DFT results

RuAl (Pm-3m), W_Ru; DFT (r2SCAN) (remark: not checked against measurements); relative formation energy of W (most stable site = 0) under extreme Ru-rich conditions, at which a native defect forms at no energy cost: 3.10 eV; relative formation energy of W (most stable site = 0) under extreme Al-rich conditions, at which a native defect forms at no energy cost: 1.20 eV; formation energy above that of the most favorable W site, for chemical potentials at the middle of their allowed range: 2.15 eV
Al3Ti (I4/mmm), W_Al, Al(4d) site in the D0_22 phase; DFT (r2SCAN) (remark: not checked against measurements); relative formation energy of W (most stable site = 0) under extreme Al-rich conditions, at which a native defect forms at no energy cost: 3.16 eV; relative formation energy of W (most stable site = 0) under extreme Ti-rich conditions, at which a native defect forms at no energy cost: 0.52 eV; formation energy above that of the most favorable W site, for chemical potentials at the middle of their allowed range: 1.84 eV
PtSi (Pnma), W on Si's site; RPBE (remark: not checked against measurements; the crystal distorts easily, so it may depend on the cell); relative formation energy of W (most stable site = 0) under extreme Pt-rich conditions, at which a native defect forms at no energy cost: 2.61 eV; relative formation energy of W (most stable site = 0) under extreme Si-rich conditions, at which a native defect forms at no energy cost: 3.77 eV; formation energy above that of the most favorable W site, for chemical potentials at the middle of their allowed range: 3.19 eV